According to r2SCAN, a Zr_Ca center in tetragonal Ba₂CaMg₃ in P4/mmm (11.1% Zr doping) has a cell length a of 4.185 Å, a c lattice constant of 12.89 Å, a mean distance between the dopant and its 8 nearest neighbours of 3.134 Å and a ΔV/V (per-atom volumes) of -1.473 %.
According to r2SCAN, In3Ga3AlSb7 in P1 has a cell length a of 4.465 Å, a lattice parameter b of 7.729 Å and a c lattice constant of 13.42 Å.
At the PBEsol level, Nb5WMn4 in P4/mmm shows a cell length a of 3.066 Å, a c lattice constant of 15.38 Å, a mass density of 9.968 g/cm3, a mean nearest-neighbour (NN) spacing of 2.649 Å and a minimum interatomic distance of 2.637 Å.
According to r2SCAN, tetragonal La₂RhNi₃Si₄ in P4̄m2 has a cell length a of 4.076 Å and a c lattice constant of 9.863 Å.
According to r2SCAN, Ti substituting for Sn in ilmenite-type ZnSnO3 in R-3 (1 in 8) has a cell length a of 5.273 Å, a c lattice constant of 14.04 Å, a mean distance between the dopant and its 6 nearest neighbours of 1.993 Å and a ΔV/V (per-atom volumes) of -1.102 %.
At the r2SCAN level, a Fe_Rh center (site 1 of 4) in monoclinic Rh₈Pt₃ in C2/m (1 of 24 replaced) shows a cell length a of 8.579 Å, a lattice parameter b of 3.834 Å, a c lattice constant of 9.786 Å, a mean distance between the dopant and its 12 nearest neighbours of 2.692 Å and a ΔV/V (per-atom volumes) of -0.172 %.
At the r2SCAN level, Ta substituting for Ti in TiMn2Ge in Fm-3m (1 in 8) (remark: doubtful) shows a cell length a of 6.082 Å, a mean distance between the dopant and its 8 nearest neighbours of 2.637 Å and a ΔV/V (per-atom volumes) of 0.577 %.
According to r2SCAN, tetragonal Hf₂Nb₂CN₃ in P4/mmm has a cell length a of 4.477 Å and a c lattice constant of 4.516 Å.
At the r2SCAN level, trigonal BaW₂O₆ in P3̄1m shows a cell length a of 5.424 Å, a c lattice constant of 5.485 Å, a mass density of 7.141 g/cm3, a mean nearest-neighbour (NN) spacing of 2.056 Å and an avg. distance from W to its 6 NNs of 1.973 Å.
At the HSE06 level, a Ga_Mg center in B4 magnesium selenide (1 of 24 replaced) shows a cell length a of 4.234 Å, a c lattice constant of 6.819 Å, a mean distance between the dopant and its 4 nearest neighbours of 2.629 Å and a ΔV/V (per-atom volumes) of 0.365 %.
According to PBEsol, cubic CoCuAl in F4̄3m has a cell length a of 5.464 Å.
According to r2SCAN+D3(BJ), an O_S center (site 1 of 2) in orthorhombic arsenic(II) sulfide in P2₁2₁2₁ (1 of 16 replaced) has a cell length a of 5.525 Å, a lattice parameter b of 8.346 Å, a c lattice constant of 9.531 Å, a mean distance between the dopant and its 2 nearest neighbours of 1.821 Å and a ΔV/V (per-atom volumes) of -0.970 %.